Calculated properties

According to DFT (r2SCAN), C (Fd-3m) (in shear on (110) along [001], other stresses relaxed) has a shortest C-C distance (among the unstrained crystal's neighbours, at the highest stress) of 1.45 Å and a longest C-C distance (among the unstrained crystal's neighbours, at the highest stress) of 1.78 Å.